| formula | symmetry | system | method | remark | result |
|---|---|---|---|---|---|
| AlCpCl2 adsorbed on Al-terminated Al3Ta(110) | - | - | RPBE//rev-vdW-DF2 | the same calculation in rev-vdW-DF2 missed its lab check on binding energies | harmonic ΔG<sub>ads</sub> at 200 °C, 10 Pa 0.24 eV; harmonic ΔG<sub>ads</sub> at 300 °C, 10 Pa 0.52 eV; harmonic ΔG<sub>ads</sub> at 400 °C, 10 Pa 0.79 eV |
| amorphous In-Ga oxide (In:Ga = 1:1) | - | O atom (bonded to 3 In; to 3 In and 1 Ga without the defect; 3.04 Å from the defect) at an O vacancy holding one H (charge -1; as H on metal; the missing O was bonded to 4 In; nearest metals In at 2.1 Å, In at 2.3 Å, In at 2.3 Å, In at 2.6 Å and Ga at 3.1 Å) | r2SCAN meta-GGA | such values missed their lab check; a learned potential made the glass; it may ionize in a larger cell; metals trap two of the electrons, and in HSE06 such forms are almost never as stable as charge +1 | oxygen-17 quadrupolar coupling C_Q 3.94 MHz; η<sub>Q</sub> 0.50 |
| amorphous Ta<sub>2</sub>O<sub>5</sub> with 4.7 OH/nm² | - | reaction O-H* + MoO2Cl2 → O-MoOCl2(OH)* at a full inhibitor layer of aniline (bound by aniline + OH* → C6H6N* + H2O; 3.9 per nm²), less one molecule per cell,, 1.27 nm² cell, gas at 10 Pa | transition-state theory on r2SCAN+rVV10 | not checked against measurements; an unconfirmed saddle; one patch of a glass that a learned potential made; the slab has a lower form; with estimated vibrations | log10(A / s⁻¹) for the reaction from the adsorbed state at 400 °C 12.1; log10 k<sub>fwd</sub> (k<sub>fwd</sub> in s⁻¹, adsorbed reactant) at 400 °C 5.0 |
| the reaction MoO2(NH3)* → MoO2* + NH3* on Mo/N-terminated β-Mo2N(001) | - | - | harmonic transition-state theory on RPBE//rev-vdW-DF2 | - | log₁₀ of the forward rate constant k<sub>f</sub> (s⁻¹) at 200 °C 6.0; log₁₀ of the forward rate constant k<sub>f</sub> (s⁻¹) at 300 °C 7.2; log₁₀ of the forward rate constant k<sub>f</sub> (s⁻¹) at 400 °C 8.1 |
| the reaction Al(Me-amd)Cl* → Al(Me-amd)* + Cl* on Al/Sc-terminated Al3Sc(111) | - | Me-amd: N,N'-dimethylacetamidinate | harmonic transition-state theory on rev-vdW-DF2 | this method missed its lab check on barriers | log₁₀ of the forward rate constant k<sub>f</sub> (s⁻¹) at 200 °C 9.1; log₁₀ of the forward rate constant k<sub>f</sub> (s⁻¹) at 300 °C 9.6; log₁₀ of the forward rate constant k<sub>f</sub> (s⁻¹) at 400 °C 9.9; log10 of the reverse rate coefficient in s⁻¹ per surface site at 300 °C, for unit coverages of the reacting species 13.1 |
| Cp adsorbed on Co(0001) | - | - | rev-vdW-DF2 | - | nearest surface Co distance from adsorbate C 2.02 Å; longest intra-adsorbate C-C bond length 1.47 Å |
| InGaZnO<sub>4</sub> quenched into the amorphous state at 3 K ps⁻¹ | - | O atom (neighbours Ga at 1.83 Å (which has 4 O), In at 2.07 Å (5 O), Zn at 2.31 Å (5 O); 2.54 Å from the defect) at interstitial H (charge -1; as H on metal; nearest metals Zn at 1.6 Å, Zn at 1.8 Å, Ga at 2.8 Å, Ga at 3.0 Å and In at 3.1 Å) | HSE06 ΔSCF on r2SCAN geometries | not checked against measurements; a learned potential made the glass; usually not the lowest form at this charge; without the cell's charged background, about 0.2 eV higher per unit of positive charge | O 1s XPS binding energy shift vs. the mean over O atoms in the defect-free film -0.81 eV |
| reaction cyclo[CCHCHCHCH]* → cyclo[CCCHCHCH]* + H* on Al-terminated Al<sub>3</sub>Ti(110) | - | - | harmonic transition-state theory on r2SCAN+rVV10//rev-vdW-DF2 | the same calculation in rev-vdW-DF2 missed its lab check on barriers | log₁₀ of the forward rate constant k<sub>f</sub> (s⁻¹) at 200 °C 3.1; log₁₀ of the forward rate constant k<sub>f</sub> (s⁻¹) at 300 °C 4.8; log₁₀ of the forward rate constant k<sub>f</sub> (s⁻¹) at 400 °C 6.0; log10 of the reverse rate coefficient in s⁻¹ per surface site at 300 °C, for unit coverages of the reacting species 2.6 |
| gas-phase WF<sub>2</sub>⁺ production via e⁻ + WF<sub>2</sub>(OH) → WF<sub>2</sub>⁺ + OH + 2e⁻ | - | - | B2GP-PLYP-D3(BJ)//ωB97X-D3(BJ) | not checked against measurements; a ground state's spin is unsure | E<sub>th</sub> (thermochemical, 0 K) 12.89 eV |
| a-InZnO (In:Zn = 2:1) | - | O atom (bonded to 2 In and 2 Zn; 2.89 Å from the defect) at interstitial H (charge +1; as a hydroxyl; nearest metals Zn at 2.7 Å, In at 2.7 Å, In at 2.9 Å, Zn at 3.0 Å and In at 3.2 Å) | HSE06 on r2SCAN geometries | such values missed their lab check; a learned potential made the glass | oxygen-17 quadrupolar coupling C_Q -1.24 MHz |
| the gas-phase dissociation GaMe2(AsH3)⁻ → GaMe2⁻ + AsH3 | - | - | ωB97M-V//ωB97X-D3(BJ) | not checked against measurements | ΔE of dissociation at 0 K 0.11 eV |
| gaseous GeCl3(OtBu)⁺ | - | doublet, cation of: (tert-butoxy)trichlorogermane | ωB97X-D3(BJ) | the ion is at best metastable | Hirshfeld spin population on the tert-butoxide ligand 0.97 |
| breaking of the Ge–Si bond in the SiGe model compound Ge(SiH<sub>3</sub>)(OH)<sub>2</sub>-SiH<sub>3</sub> by HF combined with ethanoic acid under aqueous conditions | - | 3 further explicit waters, etchant at 1 mol/L, its parts already together, associative path | LC-ωPBE-D3(BJ)/SMD//B3LYP-D4 | this method missed its lab check; the change with temperature is unreliable; ωB97M-V's barriers for Ge and SiGe are far above those from measured etch rates | log10(k<sub>Eyring</sub>/s⁻¹) per bond at 80 °C with 1 mol/L pre-associated etchant -10.9 |
| diamond(111) with each topmost C atom bonded to one H atom | - | band of the bend of CH bonded to three C (mixed with the motion of the slab's own bonds; 8 modes per cell) at the reacting site before the step C-H* + SiMe3(NMe2) → C-SiMe3* + HNMe2, 0.9 nm² cell | DFT (PBEsol) | not checked against measurements | out-of-plane IR intensity per cell 0.0 km/mol |
| CN dissociation (CN* → C* + N*) on Mo(110) with atomic oxygen preadsorbed at 10.7 nm⁻² | - | 1.12 nm² cell | rev-vdW-DF2 | the layer has a lower arrangement that the search missed; the barrier may be far too high, as the path may not begin at the reactant's lowest pose; the surface itself rearranges; the layer rearranges into a higher form than its reference, and a lower one may exist | length of the breaking C-N bond in the transition state 1.75 Å; imaginary frequency of the transition state (magnitude, rigid slab) 407 cm⁻¹; q<sub>ads</sub>(TS), net Bader charge -1.94 e; ΔZPE‡ (forward) -0.05 eV |
| Al<sub>2</sub>Ti | #65 | averaged over orientations, single crystal with fully diffuse surfaces, with the a axis shorter than b | r2SCAN + a Boltzmann size-effect model | not checked against measurements; its bulk resistivity comes from a calculation that missed its lab check | thin-film resistivity at 295 K and 5 nm thickness 35.4 micro-ohm cm; thin-film resistivity at 295 K and 10 nm thickness 26.4 micro-ohm cm; thin-film resistivity at 295 K and 20 nm thickness 21.5 micro-ohm cm; thin-film resistivity at 295 K and 50 nm thickness 18.6 micro-ohm cm |
| Ca-alloyed SrTiO<sub>3</sub> perovskite with 4 Ca on the Sr sublattice per 8 formula units | - | one quasi-random cell, stress-free, space group Pmm2, pseudocubic axes a ≤ b ≤ c | DFT-LDA | not checked against measurements; the perovskite cell's tilts and polarity may come from its cation order; omits the quantum motion that keeps real SrTiO3 non-polar; includes local shifts around the defects | average Ti polar off-centering along a 0.000 Å; mean Ti polar displacement along the b axis 0.000 Å; average Ti polar off-centering along c 0.141 Å |
| the reaction Ta(NH2)Cl5* → Ta(NH)Cl5* + H* on N-terminated ε-TaN(10-11) | - | - | harmonic transition-state theory on RPBE//rev-vdW-DF2 | - | log₁₀ of the forward rate constant k<sub>f</sub> (s⁻¹) at 200 °C 8.0; log₁₀ of the forward rate constant k<sub>f</sub> (s⁻¹) at 300 °C 8.9; log₁₀ of the forward rate constant k<sub>f</sub> (s⁻¹) at 400 °C 9.5; log10 of the reverse rate coefficient in s⁻¹ per surface site at 300 °C, for unit coverages of the reacting species -3.3 |
| Al(Me-amd)(C<sub>2</sub>H<sub>5</sub>)* → Al(C<sub>2</sub>H<sub>5</sub>)* + Me-amd* on Al/Ni-terminated NiAl(110) | - | Me-amd: N,N'-dimethylacetamidinate | rev-vdW-DF2 | DFT didn't follow the whole path | length of the breaking Al-N bond in the transition state 3.62 Å; imaginary frequency of the transition state (magnitude, rigid slab) 10 cm⁻¹; q<sub>ads</sub>(TS), net Bader charge -0.01 e; ΔZPE‡ (forward) 0.00 eV |
| the gas-phase reaction CHBr3 → CHBr2 + Br | - | - | CCSD(T)//PBE0-D3(BJ) | - | bond strength as the dissociation enthalpy at T = 298 K 249.4 kJ/mol |
| gaseous Si(OH)(OtBu)3 | - | name: tris(tert-butoxy)(hydroxy)silane | r2SCAN-D4//ωB97X-D3(BJ) | not checked against measurements | VIE 8.71 eV; IP_ad 8.57 eV |
| homogeneous gas-phase protolytic reaction between NbF<sub>5</sub> and N<sub>2</sub>H<sub>4</sub> producing Nb(NH<sub>2</sub>NH)F<sub>4</sub> and HF | - | - | transition-state theory with Eckart tunneling on ωB97M-V//ωB97X-D3(BJ) | this method missed its lab check on rates; the pair may be trapped as a complex | base-10 logarithm of the high-pressure-limit probability of reaction per collision at 100 °C -8.0; base-10 logarithm of the high-pressure-limit probability of reaction per collision at 200 °C -7.5; base-10 logarithm of the high-pressure-limit probability of reaction per collision at 300 °C -7.1; base-10 logarithm of the high-pressure-limit probability of reaction per collision at 400 °C -6.8 |
| Σ43 (335)[1-10] symmetric tilt grain boundary in fluorite CoSi2 | - | - | RPBE | not checked against measurements; may include another fault beside the boundary; a lower structure may exist; may depend on the cell's size | separation energy 2.28 J/m² |
| amorphous Al<sub>2</sub>O<sub>3</sub> with 7.2 OH/nm² | - | reaction GeCl4 → GeCl3* + Cl*, 1.11 nm² cell, gas at 10 Pa | transition-state theory on optB88-vdW//r2SCAN+rVV10 | r2SCAN+rVV10 missed its lab check on sticking probabilities; a lower path may exist; includes a surface proton's move; one patch of a glass that a learned potential made; the saddle may be that of another motion; the slab has a lower form; with estimated vibrations | log10 k<sub>fwd</sub> (k<sub>fwd</sub> in s⁻¹, adsorbed reactant) at 250 °C 4.4 |
| polar orthorhombic (Pca21) ZrO<sub>2</sub> with Ti on 6.25% of the cation sites | - | clamped to the polar phase's (111) plane at -3% biaxial strain, in its own lowest orientation, one quasi-random Zr30Ti2O64 cell | HSE06 on r2SCAN+rVV10 geometries | not checked against measurements | shift of the highest occupied level from its position in the polar Pca2_1 film, using anion alignment 0.00 eV; conduction band edge relative to that of the polar Pca21 film, with levels aligned at the anions 0.00 eV |
| polar orthorhombic (Pca21) ZrO2 with Sc on 6.25% of the cation sites and compensating vacancies on 1.56% of the O sites | - | (001) film at -2% biaxial strain, one quasi-random Zr30Sc2O63 cell, uniform polarization reversal with oxygen crossing the cation planes, through Pbcm | r2SCAN+rVV10 | this method missed its lab check; real films switch at far lower fields | ideal coercive field from the steepest point of the switching energy profile, forward 16.8 MV/cm; backward intrinsic coercive field (maximum-slope estimate from the switching path) 16.3 MV/cm |
| zinc blende GaAs | - | B<sub>Ga</sub>, neutral, 1e20 defects/cm³ | r2SCAN + T-matrix and Boltzmann transport | this method missed its lab check | relative decrease in lattice thermal conductivity κ<sub>L</sub> at 300 K 28 %; excess thermal resistivity at 300 K 8.9 m K/kW |
| clean W(110) | - | reaction [C4H10O3P]* + MoOCl4 → Cl* + [C4H10O3P]MoOCl3* at a full inhibitor layer of butylphosphonic acid (bound by BuPO3H2 → PC4H10O3* + ½ H2; 5.4 per nm²), less one molecule per cell,, 1.48 nm² cell, gas at 10 Pa | transition-state theory on optB88-vdW//r2SCAN+rVV10 | not checked against measurements; each molecule is taken to wait as the bound ion; from a constrained structure, not a true saddle; the adsorbed precursor is ionized, so this holds only at about one per cell; the product can fall back, so it assumes a further step that takes 1 s; the reference layer relaxed to a lower form; with estimated vibrations | log10 of the net rate per site in s⁻¹ at 250 °C, ignoring competing reactions -8.0; log10 of the net rate per site in s⁻¹ at 400 °C, ignoring competing reactions -6.5; log10 of the net rate per site in s⁻¹ at 550 °C, ignoring competing reactions -5.6 |
| Cl-terminated Si<sub>0.5</sub>Ge<sub>0.5</sub>(100)-(2×1) with one Cl per dimer atom | - | etch step (*Ge)(*Si)GeCl2 + Cl2(g) → (*Si)GeCl3 + *GeCl (Cl2 breaking the Ge-Ge back bond; once the site has reacted with 1 Cl2), at the Ge that starts bonded to Cl at 2.18, Cl at 2.27, Si at 2.44 and Ge at 2.52 Å, whose 2.52 Å bond breaks, 1.22 nm² cell | r2SCAN+rVV10 | includes the strain of a crowded layer; one random arrangement of the alloy | length of the new Ge-Cl bond in the product (shorter of two) 2.18 Å; length of the new Ge-Cl bond in the product (longer of two) 2.24 Å |
| gas-phase dissociation Ru(allyl)Cl(CO) → Ru(allyl)(CO) + Cl | - | - | PBE0-D3(BJ)//ωB97X-D3(BJ) | not checked against measurements | ΔE<sub>diss</sub>(0 K) 3.97 eV |
| Si-I | - | Al<sub>Si</sub>-In<sub>Si</sub> pair, charge -1, spin 1/2, about C3v symmetry, nucleus: Si with 3 Si at 2.34 to 2.35 Å and 1 Al at 2.39 Å, 2.39 Å from the atom with the most spin, mean of 3 alike | HSE06 hybrid DFT | - | spin density integrated over the atom's Voronoi cell 0.025 electrons; s-orbital spin population in the atom's PAW sphere 0.001 electrons; p contribution to the site's PAW-sphere spin magnetisation 0.006 electrons; atomic d spin population ρ<sub>d</sub> (PAW sphere) 0.003 electrons |
| Se vacancy with added O near the interface of amorphous HfO2 on monolayer WSe2 | - | 1.6 Å into the monolayer WSe2 from interface 1 | HISS | one site in one model; not checked against measurements | binding energy E<sub>b</sub> referenced to an isolated O atom, positive for a bound state, with the defect charge unchanged at 0 7.01 eV; binding energy E<sub>b</sub> referenced to an isolated O atom, positive for a bound state, with the defect charge unchanged at -2 5.67 eV; binding energy (positive if bound) relative to a free O atom (Fermi level at the VBM of monolayer WSe2) 7.01 eV; binding energy (positive if bound) relative to a free O atom (Fermi level at mid-gap of monolayer WSe2) 7.01 eV; binding energy (positive if bound) relative to a free O atom (Fermi level at the CBM of monolayer WSe2) 6.15 eV |